Crystal; Space group; Method; Remark; ΔEf [eV per atom]
Sr3PdAs4; Immm; SOGGA; -; -0.86
Ti4NbVSi4; P4/m; DFT (PBEsol); -; -0.79
Sr4GeTeI2; P2/m; optB88-vdW; -; -1.53
Mg2RhAl3; R-3m; r²SCAN+SOC; -; -0.46
trilithium tantalate; I-42m; GAM; -; -2.19
ordered Mg0.2Cd0.8Te0.4Se0.6; P1; PET-OMat-S (machine-learned potential); -; -0.66
LaGaAsF; P4/nmm; DFT (PBEsol); -; -1.73
Zn2Ga2O5; R3m; MACE-MPA-0 (machine-learned potential); -; -1.77
InGa3Al2P6; Pmm2; DFT (PBEsol); -; -0.42
Ti2CN4; P-3m1; optB88-vdW; -; -1.21
Zr2Ti2PbP; I4mm; vdW-DF-C09; doubtful: it includes the strain energy of another functional's geometry; -0.68
CsSnGaCl6; P312; MS-B86bl; -; -1.20
CsLiCdS2; I-4m2; PBEsol+D3(BJ); -; -1.32
Sr3As2P; P-62m; DFT-LDA; -; -1.13
HgGeSe; P3m1; PBEsol+D3(BJ); doubtful: it includes the strain energy of another functional's geometry; -0.09
SrCuSn3; I4mm; DFT (PBEsol); -; -0.38
K2H6PbO6; R-3; RPA@r²SCAN; -; -1.25
SrLaPt2P2; P-3m1; r2SCAN meta-GGA; -; -1.41
MgZnGa; P6_3/mmc; PET-OMat-S (machine-learned potential); -; -0.11
Pt6AgSb; Fm-3m; r²SCAN+D3(BJ); -; -0.14
ZrSnPtS6; P3m1; r²SCAN-L; doubtful: it includes the strain energy of another functional's geometry; -0.89
Hf4ZnO2S; P-6m2; MS-PBEl; doubtful: it includes the strain energy of another functional's geometry; -1.34
CdPbSe2; Pmc21; DFT-LDA; -; -0.40
Cs2SnSe3; Cmcm; DFT (PBEsol); -; -0.88
RhSn2; I4/mcm; optB88-vdW; -; -0.18
Zn5CdTe5Se; Cm; DFT (PBEsol); -; -0.41
Ga2TaBiO8; Cmmm; r2SCAN meta-GGA; -; -1.98
LiZn2AlSe4; I-42m; vdW-DF2; -; -1.00
ZrTaRu2; P4/mmm; DFT (PBEsol); -; -0.46
Ta3N2S; P63/mmc; MS1; -; -0.61
Ti2NbCoIr2Al6; Amm2; HSE06 hybrid DFT; -; -0.68
Ti4WRu; P4/mmm; r2SCAN meta-GGA; -; -0.23